Computed values

## hollandite-type KAlTi3O8 (space group Cm, monoclinic)
HSE06 hybrid DFT results
calculated band gap: 4.3 eV

## SnBr4 (space group P21/c)
DD-RSH-CAM with spin-orbit coupling results
calculated band gap: 5.1 eV